Calculated properties

1. a Si dangling bond (backed by three Si) with added O near the interface of Si2N2O on Si(001), 1.0 Å into the Si from interface 2: r2SCAN (remark: one site in one model; shallow levels aren't counted; a lower structure may be missing; the passivant also bonds to other atoms) stable defect charge state q from VBM to CBM of Si -1 e
2. Si dangling bond (backed by two Si and one O) with B in place of the Si near the interface of HfO2/SiO2 on Si(001), depth 0.5 Å in the Si, lower (001) face against SiO2, interface 4: HSE06 (remark: one site in one model; shallow levels aren't counted) stable defect charge state q from VBM to CBM of Si 0.00 e
3. V_O + H near the SiO2/Si(001) interface, within non-crystalline SiO2, 1.1 Å from interface no. 1: HISS (remark: one site in one model; shallow levels aren't counted) stable defect charge state q from VBM to CBM of Si 1 e
4. O vacancy near the interface of Hf0.5Zr0.5O2/SiO2 on the Si(001) substrate, 2.2 Å from the lower Si(001) interface (interface 4) into the amorphous SiO2, bonded to 2 Si atoms: HSE06 (remark: one site in one model; shallow levels aren't counted) stable defect charge state q from VBM to CBM of Si 0.00 e
5. V_N + F near the Si3N4/Si(001) interface, within non-crystalline Si3N4, 2.1 Å from interface no. 1: HSE06 (remark: one site in one model; shallow levels aren't counted; includes a wider rearrangement of the stack; the defect moves or rebonds away from this site) stable defect charge state q from VBM to CBM of Si 0.00 e
6. Si on Al's site near the interface of Al2O3 on Si(001), interface 2 (bottom Si(001) face against a-Al2O3), d = 1.6 Å into the Al2O3, site bonded to 4 O atoms: HISS (remark: one site in one model; shallow levels aren't counted) stable defect charge state q from VBM to CBM of Si 1 e
7. Si dangling bond with N_2O back-bonds and its Si swapped for As, in the interface region of Si4O5N2 on a Si(001) substrate, within non-crystalline Si4O5N2, 1.9 Å from interface no. 1: TASK (remark: one site in one model; shallow levels aren't counted) stable defect charge state q from VBM to CBM of Si 0.00 e